We ran PET-OMat-S (machine-learned potential) on YCuSe2 (P2/m) and found that its volume per atom is 23.3 Å3/atom.
When O substituting for N in Li3N (P6/mmm) (1 in 8) is calculated with DFT (r2SCAN), the ΔE_sub is -2.74 eV.
We ran DFT (PBEsol) on rhombohedral LaScTi₂O₆ (No. 146) and found that its volume per atom is 11.8 Å3/atom.
When rhombohedral HgAlBSnO₆ (No. 146) is calculated with DFT (PBEsol), the volume per atom is 11.9 Å3/atom.